We ran r2SCAN on Sc substituting for Ca (site 1 of 2) in Ca3MnN4 (space group Pmn21) (1 in 12) and found that its lattice constant a is 7.293 Å, its lattice constant b is 6.511 Å, its lattice constant c is 5.118 Å, its mean distance from the doped site to its 5 nearest neighbours is 2.258 Å and its change in volume per atom is -1.619 %. We ran r2SCAN on Sn on the Sb site (SnSb) in Sb2Te3 (antimony tritelluride) (space group Fdd2) (site fraction 1/12) (remark: doubtful: the cells may differ in a second way, such as a distortion that only some of them made, so their differences needn't come from the stated change) and found that its lattice constant a is 13.32 Å, its lattice constant b is 13.95 Å, its lattice constant c is 7.666 Å, its mean distance from the doped site to its 6 nearest neighbours is 3.126 Å and its change in volume per atom is -0.389 %. We ran HSE06 on CuInSiTe4 (space group I-4) and found that its lattice constant a is 6.277 Å and its lattice constant c is 11.32 Å. We ran r2SCAN on Mg5Zn2In (space group Fmmm) and found that its lattice constant a is 10.08 Å, its lattice constant b is 10.08 Å and its lattice constant c is 13.04 Å. When Ce on the Mo site (CeMo) in A15 Mo3Ir (site fraction 1/24) is calculated with r2SCAN, the lattice constant a is 4.999 Å, the mean distance from the doped site to its 14 nearest neighbours is 2.979 Å and the change in volume per atom is 1.917 %. We ran r2SCAN on Sc4RhNi2Zn (space group R-3m) and found that its lattice constant a is 4.536 Å and its lattice constant c is 22.32 Å. We ran r2SCAN on MgSc2GeO6 (space group R3) and found that its lattice constant a is 5.170 Å and its lattice constant c is 13.73 Å. When Ru on the Fe site (RuFe) in L12 Fe3Ga (space group Pm-3m) (site fraction 1/24) is calculated with PBEsol, the lattice constant a is 3.611 Å, the mean distance from the doped site to its 12 nearest neighbours is 2.586 Å and the change in volume per atom is 1.072 %. When Zn on the Al site (ZnAl) in PdAl (space group P2_13) (site fraction 1/16) is calculated with r2SCAN, the lattice constant a is 4.865 Å, the mean distance from the doped site to its 7 nearest neighbours is 2.634 Å and the change in volume per atom is 0.015 %. When Y3GeTe2 (space group C2/m) is calculated with r2SCAN, the lattice constant a is 7.437 Å, the lattice constant b is 12.86 Å, the lattice constant c is 7.513 Å, the density is 5.820 g/cm³, the mean distance to the nearest neighbour is 2.947 Å and the β of the conventional cell is 109.3 °. When In4Ga3P6As (space group R3m) is calculated with r2SCAN, the lattice constant a is 4.056 Å and the lattice constant c is 69.97 Å. We ran r2SCAN on LiLa4Ti3O12 (space group P-1) and found that its lattice constant a is 5.560 Å, its lattice constant b is 5.580 Å and its lattice constant c is 7.864 Å.